Calculated properties

the gas-phase silylation Pt(acac)2 + Si2H6 → Pt(SiH3)(acac) + SiH3OC(CH3)(CHC(CH3)(O)) (acac: acetylacetonate) was studied in PBE0-D3(BJ)//ωB97X-D3(BJ) (remark: not checked against measurements; a species has a lower, rearranged form), where its 298 K reaction enthalpy equals 69.3 kJ/mol.
Within PBE0-D3(BJ)//ωB97X-D3(BJ), the vapor-phase addition reaction between Nb((CH3)3CN)(N(CH3)2)3 and NH3 that yields Nb((CH3)3CNH)(N(CH3)2)3(NH2) (remark: not checked against measurements) is found to have a 298 K reaction enthalpy of -11.3 kJ/mol.
the gas-phase protolysis Si(CH3)3(N(CH3)2) + N2H4 → Si(CH3)2(N(CH3)2)(NHNH2) + CH4 was studied in PW6B95-D3(BJ)//ωB97X-D3(BJ), where its 298 K reaction enthalpy equals -72.9 kJ/mol.
the gas-phase reaction MoO2Br2 + Si(OCH3)(OSiH3)3 → MoO2(OSi(OSiH3)3)Br + CH3Br (second reactant: a molecular model of a methoxy group; surface modeled: silica) was studied in r²SCAN-D4//ωB97X-D3(BJ) (remark: not checked against measurements), where its 298 K reaction enthalpy equals -25.5 kJ/mol.